First-principles data

| formula | symmetry | theory | result |
|---|---|---|---|
| Zn2InOF5 | P21 | DD-r2SCANH with spin-orbit coupling | computed bandgap 5.6 eV |
| V2MoRu | Fm-3m | r2SCAN | atomic volume 14 A^3/atom |
| In2W3O12 | Pbcn | HSE06 | computed E$_g$^dir 6.17 eV |
| Ba$_2$RbGeO$_4$F | I4/mcm, #140 | r2SCAN, of the electrons alone, at long wavelengths | double refraction 0.045; refractive index 1.771 |